Simulation summary

Calculations on ZrO2:Ca (6.25 cat%) in the monoclinic P21/c phase with compensating V_O on 3.12% of sites (fully relaxed, single Zr30Ca2O62 SQS) with r2SCAN+rVV10 yield a ⟨Z*⟩ of Ca of 2.48 e, a ⟨Z*⟩ of Zr of 5.24 e and a ⟨Z*⟩ of O of -2.61 e. Calculations on P42/nmc-phase Hf0.5Zr0.5O2 whose cation sites are 6.25% Ca and whose O sites are 3.12% vacant, the vacancies compensating the dopant (in-plane cell vectors of the polar phase's (111) plane scaled by +2% biaxial strain, own orientation of lowest energy, one special quasi-random Hf15Zr15Ca2O62 cell) with r2SCAN+rVV10 (remark: the tetragonal cell is distorted, and is tetragonal only on average) yield a ⟨Z*⟩ of Ca of 2.50 e, a ⟨Z*⟩ of Hf of 5.19 e, a ⟨Z*⟩ of Zr of 5.31 e and a ⟨Z*⟩ of O of -2.62 e. Calculations on monoclinic P21/c HfO2 co-doped with Ca (6.25%) and Mo (6.25%) on the cation sublattice (fully relaxed, single Hf28Ca2Mo2O64 SQS) with r2SCAN+rVV10 yield a ⟨Z*⟩ of Ca of 2.56 e, a ⟨Z*⟩ of Hf of 5.19 e, a ⟨Z*⟩ of Mo of 6.46 e and a ⟨Z*⟩ of O of -2.55 e. With r2SCAN+rVV10, we obtain for P42/nmc-phase Hf0.5Zr0.5O2 whose cation sites are 3.12% Ca and whose O sites are 1.56% vacant, the vacancies compensating the dopant (in-plane cell vectors of the polar phase's (001) plane scaled by 0% biaxial strain, own orientation of lowest energy, one special quasi-random Zr16Hf15CaO63 cell) a ⟨Z*⟩ of Ca of 2.53 e, a ⟨Z*⟩ of Hf of 5.25 e, a ⟨Z*⟩ of Zr of 5.38 e and a ⟨Z*⟩ of O of -2.65 e.